Calculated properties

formula, space group, system, functional, remark, result
alpha-Al₂O₃, "R-3c, No. 167", "Ru atom occupying an Al lattice site, q = -1", r²SCAN + T-matrix, not checked against measurements; the defect's scattering is probably a little low; a charged defect's resonance can depend on the cell's size, "lowest resonant phonon-scattering frequency, sharp or broad, from the scattering phase shifts 6.1 THz"
interstitial H in amorphous In2O3 (in cells of 150 atoms), -, average over sites, DD-PBE0, a learned potential made the glass; not checked against measurements, "smallest single-jump barrier for the proton to move to another O, charge +1 0.78 eV"
amorphous Ga-Zn oxide (Ga:Zn = 2:1), -, "O atom (bonded to 2 Ga and 1 Zn at 1.82 to 2.06 Å), defect-free, quenched sample 8", DFT (r2SCAN), "such values missed their lab check; a learned potential made the glass; the sign means little, as η is near 1", ¹⁷O quadrupolar coupling constant C_Q -5.32 MHz; EFG asymmetry parameter η 0.96
trigonal LiNbO₃, -, interstitial Pt, DD-RSH-CAM, -, Pt–O nearest-neighbour bond length for charge 0 1.98 Å; Pt–O nearest-neighbour bond length for charge -2 1.91 Å
α-cristobalite SiO2(101) with 4.9 single silanols per nm², -, "band of the wag of CH2 bonded to C and Zn (mixed with the rock of CH3 bonded to C; one mode per cell) at the reacting site after the step O-SiMe3* + ZnEt2 → O-ZnEt* + SiMe3Et (earlier: SiMe3(NMe2) binds at O-H and loses NMe2 as HNMe2), 1.6 nm² cell", rev-vdW-DF2, not checked against measurements; the product may have lower forms, IR band intensity per simulation cell (electric field along the surface normal) 0.3 km/mol
PtAl, "P2₁3, No. 198", "disorder due to antisite defects, long-range atomic order 0.00, ordered limit 1, random limit 0", DFT-PBEsol, "the lattice partly rebuilt itself on relaxing; a cell changed shape, which a film might not allow; not fully relaxed", "root mean square deviation (RMSD) of atomic positions from the lattice sites 1.14 Å; largest principal strain against the perfect crystal at equal volume, in any cell, uncertain by up to 2 points 9.5 %"
gaseous Mo(NtBu)2Cl, -, name: bis(tert-butylimido)chloromolybdenum, binary-encounter-Bethe (BEB) theory on G0W0 levels//ωB97X-D3(BJ), not checked against measurements, total electron impact ionisation cross-section at 10 eV 0.370 Å²; total electron impact ionisation cross-section at 12 eV 1.62 Å²; total electron impact ionisation cross-section at 15 eV 5.54 Å²; total electron impact ionisation cross-section at 20 eV 13.9 Å²; total electron impact ionisation cross-section at 30 eV 25.5 Å²; total electron impact ionisation cross-section at 50 eV 34.7 Å²
WSi2, I4/mmm, "Fe on W's site, rich limits set by the pure elements or spontaneous vacancies, ignoring other compounds", optB86b-vdW on r²SCAN geometries, not checked against measurements; may not be converged with the cell's size, "Fe impurity formation energy in the W-rich limit, referenced to bulk Fe 0.96 eV; Fe impurity formation energy in the Si-rich limit, referenced to bulk Fe 0.03 eV"
H/Si(100)-(2×1) at 1 ML coverage (one H on each dimerized Si), -, "gain peak (mostly the C-H stretch of CH bonded to two C) in the infrared difference spectrum (after less before, reacting groups only, field normal to the surface, 20 cm-1 line width) of the step Si-H* + SiPh(OMe)3 → Si-SiPh(OMe)2* + MeOH, 1.2 nm² surface cell", r²SCAN+rVV10, not checked against measurements; the product may have lower forms, ΔI_IR gained per cell (equal-height single line) 7.3 km/mol
"Al(C₂H₅)₃* → Al(C₂H₅)₂* + C₂H₅* on the (110) face of RhAl, Al/Rh-terminated, with 3.0 CH₂CHCH₂ nm⁻² preadsorbed", -, supercell area of 1.01 nm², r²SCAN+rVV10//rev-vdW-DF2, "the same calculation in rev-vdW-DF2 missed its lab check on clean surfaces' barriers; it may split as it lands; the barrier may be too high, as the path starts above the reactants' lowest state; no saddle was found on the path", energy of the highest point on the proposed path relative to the adsorbed reactant 0.26 eV
MoN, Pnma, "Zn migration by the vacancy mechanism, on Mo's site, paired with a vacancy of Mo, axes b < c < a", PBEsol on r²SCAN geometries, "not checked against measurements; the perfect host can distort, which makes this less sure; a structure wasn't relaxed in its final electronic state", binding energy of the solute–vacancy pair (positive values mean binding) 0.26 eV
amorphous In-Zn oxide (In:Zn = 1:5), -, "O atom (bonded to 3 In and 1 Zn; 3.24 Å from the defect) at an O vacancy (charge 0; the missing O was bonded to 2 In and 2 Zn; nearest metals In at 1.2 Å, Zn at 2.0 Å, In at 2.5 Å, Zn at 2.7 Å and Zn at 3.6 Å)", HSE06 on r²SCAN geometries, such values missed their lab check; a learned potential made the glass, ¹⁷O quadrupolar coupling constant C_Q -2.63 MHz
hydroxyl-covered (0001) face of hexagonal La₂O₃ with an areal density of 10.0 OH nm⁻², -, "reaction O-H* + O-La(C5H5)2* → (O)2La(C5H5)* + CpH (later ligand exchange; following O-H* + LaCp3 → O-La(C5H5)2* + CpH; the grafted La is bonded to one O and two OH of the surface), 1.20 nm² supercell", HSE06-D3(BJ)//r²SCAN+rVV10, r2SCAN+rVV10 missed its lab check on barriers, "forward activation energy 1.16 eV; barrier for the back reaction of the adsorbed products 0.08 eV; max(E_j − E_i) over all states i and later states j of the reaction path, including the desorbed state 1.89 eV"
interstitial H near the interface of Al2O3 on Ge(001), -, "0.2 Å into the Ge from interface 1, the upper (001) face of Ge against Al2O3, bonded to 1 O at charge +1, bonded to 1 Ge at charge -1", TASK, one site in one model; one charge is only metastable; not converged with the cell's size; the same calculation in HSE06 missed its lab check, "E(0/-1) − E_V, with E_V of Ge -0.03 eV"
zircon-type HfSiO₄, -, "pair made of a missing O atom and a La atom occupying a Hf lattice site, q = +1", DFT (r2SCAN), "such values missed their lab check, which had only other elements; the frozen core may make Hf's shifts 10 to 20% too large", "ΔE_B(Hf 4f) w.r.t. perfect bulk (initial-state approx., 1 atom, 3.0 Å from defect center) 0.47 eV"
"gallium zinc oxide (amorphous, 5 Ga per 1 Zn)", -, "Ga atom (bonded to 4 O at 1.81 to 1.91 Å), quenched sample no. 6, free of defects", HSE06 on r²SCAN geometries, such values missed their lab check; a learned potential made the glass, ⁷¹Ga quadrupolar coupling constant C_Q 27.0 MHz
V_O + H near the interface of amorphous Al₂O₃ on single-layer WSe₂, -, "1.7 Å deep in a-Al₂O₃, measured from interface 1", r²SCAN+rVV10, one site in one model; not checked against measurements, "passivation energy with atoms taken from or released to H₂ molecules, E_F at mid-gap of 1L WSe₂ (negative exothermic) -0.56 eV"
dissociative ionization of gas-phase HfF₄(PH₃) by electron impact to give HfF₃(PH₃)⁺ + F + 2e⁻, -, -, CCSD(T)//ωB97X-D3(BJ), not checked against measurements, 0 K thermochemical threshold energy 13.07 eV
V_O near the interface of amorphous SiO₂ deposited on monolayer MoS₂, -, "2.5 Å into the amorphous SiO2 from interface 1, total charge 0, reaction: Si-Si + NH3 → Si-NH2 + H-Si", RPBE + transition-state theory with a kT/h prefactor, one path at one site in one model; not checked against measurements, "log10(k_f/s⁻¹) with zero-point energy correction at 125 °C -7.6; log10(k_f/s⁻¹) with zero-point energy correction at 400 °C 1.0; log10 of the reverse-reaction rate per second with zero-point vibrational energy correction, 125 °C -19.7; log10 of the reverse-reaction rate per second with zero-point vibrational energy correction, 400 °C -6.2"
antiparallel bilayer of CdI2-type ZnBr2 on GaSe in AbbA CbA stacking, -, "stacking listed bottom to top, anions in uppercase, layers strained to a common in-plane lattice constant", DFT (LDA), not checked against measurements, calculated E_g 2.01 eV
amorphous In-Ga oxide (In:Ga = 1:2), -, "O atom (of a hydroxyl; neighbours Ga at 1.87 Å (which has 4 O), Ga at 1.88 Å (4 O); H at 1.089 Å; 1.09 Å from the defect) at interstitial H (charge -1; as a hydroxyl; nearest metals Ga at 2.4 Å, Ga at 2.4 Å, Ga at 2.5 Å, Ga at 2.7 Å and In at 2.9 Å)", HSE06 ΔSCF on r²SCAN geometries, "a learned potential made the glass; metals trap two of the electrons, and in HSE06 such forms are almost never as stable as charge +1; includes a lasting rearrangement of the glass; without the cell's charged background, about 0.2 eV higher per unit of positive charge", O 1s core-level binding energy shift relative to the O average in the defect-free film 1.51 eV
"Al(Me-amd)(CH₃)₂ on RuAl(110), mixed Al/Ru termination", -, "Me-amd: N,N'-dimethylacetamidinate", RPBE//rev-vdW-DF2, "the same calculation in rev-vdW-DF2 missed its lab check; some starts fell apart, so it may be short-lived", "adsorption energy, with more negative values meaning stronger binding 0.04 eV; E_f (vs. Al(s), CH₄(g), NH₃(g), H₂(g)) 5.68 eV"
alpha-quartz GeO₂, "P3₁21, No. 152", "pair made of a missing Ge atom and a F atom occupying an O lattice site, charge 0, spin 1/2, about C1 symmetry, nucleus: Ge with 4 O at 1.74 to 1.77 Å, 1.77 Å from the atom with the most spin", hybrid DFT (HSE06), -, C_Q(⁷³Ge) 5.52 MHz; EFG asymmetry parameter η 0.32; spin-up minus spin-down electron count in the atom's Voronoi cell -0.005 electrons; integrated s spin density inside the atomic PAW sphere -0.008 electrons; spin-up minus spin-down p occupation in the atom's PAW sphere -0.012 electrons; atomic d spin population ρ_d (PAW sphere) 0.008 electrons
"ZnSe:Al (F-43m, N_Al = 6.9×10²⁰ cm⁻³, 3.12% of Zn sites)", -, "regularly spaced neutral dopants, constrained to the pristine r2SCAN cell, no SO coupling", HSE06 on r²SCAN geometries, this method missed its lab check, calculated bandgap shift of the undoped host with the same number of added electrons and a uniform compensating background -0.075 eV
the aqueous cleavage of the Si-Si bond of Si(OH)3-SiH2F (a cluster model of silicon) by HF, -, "3 further explicit waters, etchant at 1 mol/L, associative path", PBE0-D3(BJ)/SMD//B3LYP-D4, this method missed its lab check, "G_rel of the reactant complex (RC) at 25 °C, with the infinitely separated reactants set to zero 15.4 kJ mol⁻¹; Gibbs free energy of the first transition state (Si-F bond formation and 2 H transfers) relative to the separated reactants at 25 °C 41.6 kJ mol⁻¹; Gibbs free energy of the first intermediate (adduct) relative to the separated reactants at 25 °C 28.9 kJ mol⁻¹; ΔG(TS2, Si–Si cleavage) vs. separated reactants at 25 °C 79.8 kJ mol⁻¹; Gibbs energy of the 2nd intermediate with respect to the infinitely separated reactants at 25 °C (bond ruptured, new group attached to the centre) 52.4 kJ mol⁻¹; free energy of the third transition state (3 hydrogen transfers) relative to the isolated reactants at 25 °C 50.2 kJ mol⁻¹"
the reaction HCOOH* → CHOH* + O* on Rh(111) precovered with 3.0 CH2CHCH2 per nm², -, 1.01 nm² cell, r²SCAN+rVV10//rev-vdW-DF2, the same calculation in rev-vdW-DF2 missed its lab check on clean surfaces' barriers; the slab's lower magnetic state isn't used, "intrinsic activation energy of the surface step, from the adsorbed reactant 0.92 eV"
β-Ga₂O₃, -, "pair made of a missing O atom and a Ca atom occupying a Ga lattice site, O site with 3 Ga neighbours at a mean 1.91 Å and Ga site with 6 O neighbours at a mean 2.00 Å, magnetic moment 1 μ_B at q = 0 and 0 μ_B at q = -1, metastable configuration at q = -1", DD-r²SCAN, one charge is never the lowest (negative U); such values missed their lab check, "E_em for electron capture at q = 0 (vertical, if radiative) 0.23 eV; vertical photoionization energy for electron emission from charge state -1 2.96 eV"
AlCl₃(ads) → AlCl₂(ads) + Cl(ads) on acac-precovered (2.4 nm⁻²) Al/Ni-terminated NiAl(110), -, "1.64 nm² cell, acac: acetylacetonate", rev-vdW-DF2, the saddle has no imaginary mode on a rigid slab, "Al–Cl distance in the transition state, breaking bond 2.34 Å; q_ads(TS), net Bader charge -0.28 e; E_ZPE(TS) − E_ZPE(IS) 0.00 eV"
tetragonal SrTiO₃, "I4/mcm, No. 140", "Al atom occupying a Ti lattice site, M_tot = 1 μ_B at q = 0, M_tot = 0 μ_B at q = -1", HSE06 + one-dimensional multiphonon theory, "one charge is never the lowest (negative U); depends on the cell's size; may include a distortion of the host itself; such values missed their lab check badly, and real capture can be far faster", "direct multiphonon electron capture cross-section at room temperature, charge state 0 6.5e-23 cm²; direct multiphonon electron capture cross-section at 150 K, charge state 0 6e-24 cm²; direct multiphonon electron capture cross-section at 450 K, charge state 0 7.2e-22 cm²; direct multiphonon electron capture coefficient at room temperature for the defect in charge state 0 7.5e-16 cm³/s; thermal activation energy of σ_n near 300 K, electron capture at q = 0 0.13 eV"
amorphous In-Ga-Zn oxide (In:Ga:Zn = 3:2:1), -, "O atom (neighbours Ga at 1.82 Å (which has 4 O), In at 2.11 Å (5 O), In at 2.12 Å (6 O); 2.75 Å from the defect) at an O vacancy (charge +2; the missing O was bonded to 1 In and 2 Ga; nearest metals In at 2.2 Å, Ga at 2.4 Å, Ga at 3.2 Å, In at 3.7 Å and Ga at 3.8 Å), 1 eV broadening, energy scale calibrated to ZnO's measured peak", LAK with a full core hole on r²SCAN geometries, such values missed their lab check; a learned potential made the glass, rising-edge energy at 0.25 Mb in the O K-edge absorption spectrum 531.77 eV; O K-edge absorption centroid position in the 528–548 eV window 538.41 eV; energy of the 1st of 3 peaks in the oxygen K-edge X-ray absorption spectrum 533.9 eV; O K-edge absorption peak energy (2nd of 3 peaks) 541.0 eV; photon energy at the 3rd of 3 O K-edge absorption maxima 546.4 eV
AlAs (F-43m) with a substitutional germanium concentration of 1.4×10²¹ cm⁻³ (6.25% of the aluminum sublattice), -, "regularly spaced neutral dopants, constrained to the pristine r2SCAN cell, no SO coupling", HSE06 on r²SCAN geometries, not checked against measurements, "calculated mean energy of the majority-spin in-gap impurity band above the valence band maximum 1.81 eV; calculated bottom of the majority-spin impurity band in the band gap, measured from the valence band maximum 1.51 eV; calculated top of the spin-up (majority) in-gap impurity band, referenced to the valence band top 1.89 eV; electron occupancy of the in-gap impurity band in the majority-spin channel 98 %; in-gap IB weight on Ge (majority spin, ↑) 30 %; in-gap IB weight on the NN atoms of Ge (majority spin, ↑) 42 %"
underdense amorphous InGaZnO₄ of density 5.24 g/cm³, -, "Ga atom (neighbours O at 1.82, 1.84, 1.84 and 1.87 Å; nearest metal Ga at 3.08 Å; 4.58 Å from the defect) at an O vacancy holding one H (charge 0; as H on metal; the missing O was bonded to 1 In, 1 Ga and 1 Zn; nearest metals In at 1.5 Å, Ga at 1.8 Å, Zn at 2.2 Å, Zn at 3.4 Å and Zn at 3.5 Å)", DFT (r2SCAN), a learned potential made the glass; this form is never the stable one in HSE06, local s spin magnetization inside the PAW sphere 0.004 electrons; on-site p spin magnetisation within the PAW radius 0.004 electrons; spin-up minus spin-down d occupation in the atom's PAW sphere 0.001 electrons